First-principles data

harmonic transition-state theory on rev-vdW-DF2 run on elementary step CNC(CH₂)NC* → CH₂CNC* + CN* on CoSi(100) with mixed Co/Si termination (remark: this method missed its lab check on barriers) finished: decadic logarithm of the forward rate coefficient in s⁻¹ at 200 °C = 1.6, decadic logarithm of the forward rate coefficient in s⁻¹ at 300 °C = 3.4, decadic logarithm of the forward rate coefficient in s⁻¹ at 400 °C = 4.8, common logarithm of the rate constant of the back reaction in s⁻¹ per site, at 300 °C and unit coverages = 2.6